Computed values

At the r²SCAN+rVV10 level, TiO2 in the rutile structure with Ti partially replaced by Er and Ta (1 and 1, respectively, in 16 formula units) (most stable configuration found, cell and ions fully relaxed, Cm symmetry) (remark: not checked against measurements; the rutile cell can't hold a distortion that may lower it) shows a mean bond distance around Ti of 1.956 Å, a shortest Ti–X bond (X = any bonded atom) of 1.866 Å, an effective number of neighbours coordinating titanium of 5.9, a maximum displacement of titanium atoms from their ideal sites of 0.10 Å, a mean bond distance around Er of 2.165 Å and a shortest Er–X bond (X = any bonded atom) of 2.154 Å.